[hybrid DFT (HSE06)] interstitial C near the interface of SiO₂ with the polar 4H-SiC faces, (0001) and (000-1), 4.2 Å into the 4H-SiC from interface 1, the Si face, (0001), of 4H-SiC against SiO2, bonded to 1 C + 2 Si at charge +2, bonded to 1 C + 3 Si at charge -2 (remark: one site in one model; this method missed its lab check): isotropic part of the C-13 hyperfine tensor on the atom with the most spin, charge state 0 = 15.9 MHz